First-principles data

YZnF5 in C2/c, #15 was studied in r2SCAN with spin–orbit coupling, where its SOC-induced valence-band spin splitting equals 0.00 meV, its α (VB spin splitting) equals 0.00 eV Å, its SOC-induced conduction-band spin splitting equals 0.00 meV and its conduction-band spin-splitting coefficient α equals 0.00 eV Å.

Within r2SCAN with spin–orbit coupling, C6H3N5 in P21/c is found to have a SOC-induced valence-band spin splitting of 0.00 meV, an α (VB spin splitting) of 0.00 eV Å, a SOC-induced conduction-band spin splitting of 0.00 meV and a conduction-band spin-splitting coefficient α of 0.00 eV Å.